According to r2SCAN+rVV10, magnesium replacing indium in Ca5In (P4/mmm) (1 out of 4) has an energy of substitution of 0.96 eV. At the r2SCAN level, ruthenium replacing iron in FeCo2NiB4 (Pm) (1 out of 4) shows an energy of substitution of 0.05 eV. According to LDA, indium replacing molybdenum (site 3 of 3) in ordered W0.25Mo0.75SeTe (Pmm2) (1 out of 6) (remark: doubtful: it includes the strain energy of another functional's geometry) has an energy of substitution of 3.50 eV. According to PET-OMat-S (machine-learned potential), tungsten replacing silicon in Mn5Si3-type Nb5Si3 (1 out of 12) has an energy of substitution of 2.72 eV. According to LDA, Li substituting for Mg in Mg2Cu3Ge (P63/mmc) (1 in 12) (remark: doubtful: it includes the strain energy of another functional's geometry) has an energy of substitution of 0.05 eV. According to SG4, rhenium replacing molybdenum (next to 8 W) in TaW3Mo4 (Pmmm) (1 out of 16) (remark: doubtful: it includes the strain energy of another functional's geometry) has an energy of substitution of -0.02 eV. According to SCAN+rVV10, mercury replacing zinc in Au7Zn (Fm-3m) (1 out of 4) (remark: doubtful: it includes the strain energy of another functional's geometry) has an energy of substitution of 0.57 eV. At the r2SCAN level, scandium replacing calcium (9-fold site) in Ca3Mg2Cu2As4 (P-3m1) (1 out of 9) shows an energy of substitution of 1.21 eV. According to SOGGA, gallium replacing mercury (site 1 of 2) in ordered HgGe0.5Si0.5As2 (I-4) (1 out of 8) (remark: doubtful: it includes the strain energy of another functional's geometry) has an energy of substitution of -0.21 eV. At the HSE06 level, copper replacing aluminum in delafossite AgAlO2 (R-3m) (1 out of 7) (remark: doubtful: it includes the strain energy of another functional's geometry) shows an energy of substitution of 7.04 eV. According to PET-OMat-S (machine-learned potential), arsenic replacing silicon (site 1 of 5) in Ge8Si5C3 (Cm) (1 out of 15) has an energy of substitution of 0.39 eV. At the SevenNet-0 (machine-learned potential) level, lithium replacing zinc (next to 6 La and 3 Mg) in MgLaZn (P31m) (1 out of 9) shows an energy of substitution of 1.06 eV. At the r2SCAN level, cadmium replacing palladium in LaPd2Ge (Pnma) (1 out of 16) shows an energy of substitution of 1.37 eV. According to PET-OMat-S (machine-learned potential), Sn substituting for In (11-fold site) in CaPdIn5 (P4/mmm) (1 in 20) has an energy of substitution of 0.04 eV. At the N12 level, germanium replacing gallium in ZnGaAsS (R3m) (1 out of 13) (remark: doubtful: it includes the strain energy of another functional's geometry) shows an energy of substitution of 1.53 eV. At the r2SCAN+rVV10 level, titanium replacing molybdenum in TaWMo2N4 (P-3m1) (1 out of 8) shows an energy of substitution of -3.48 eV. According to rMS-RPBEl, aluminum replacing boron in hR24-WB3 (1 out of 24) (remark: doubtful: it includes the strain energy of another functional's geometry) has an energy of substitution of 3.82 eV. According to HSE06, tungsten replacing silicon in Hf5Si3 (P6_3/mcm) (1 out of 12) has an energy of substitution of 3.48 eV. At the PET-OMat-S (machine-learned potential) level, mercury replacing silver (14-fold site) in Mg4Au2Ag3 (P-3m1) (1 out of 12) shows an energy of substitution of 0.11 eV. At the LDA level, P substituting for S (4-fold site) in Bi2OS2 (Cmme) (1 in 12) (remark: doubtful: it includes the strain energy of another functional's geometry) shows an energy of substitution of 1.87 eV. According to BLYP, Cd substituting for Zn in La13Zn2 (P-1) (1 in 4) (remark: doubtful: it includes the strain energy of another functional's geometry) has an energy of substitution of 0.11 eV. At the PET-OMat-S (machine-learned potential) level, magnesium replacing tungsten in WAl5 (P6_322) (1 out of 8) shows an energy of substitution of 1.98 eV. According to SevenNet-0+D3(BJ) (machine-learned potential), tellurium replacing chlorine in SrHOCl (P6_3mc) (1 out of 8) has an energy of substitution of 3.47 eV. At the vdW-DF-C09 level, arsenic replacing silicon (site 2 of 2) in Pd2Si (P31m) (1 out of 9) (remark: doubtful: it includes the strain energy of another functional's geometry) shows an energy of substitution of 0.93 eV.